First-principles data

Within r2SCAN, Tm$_5$Rh$_4$Ge$_{10}$ in P4/mbm is found to have a B$_0$ of 121 GPa.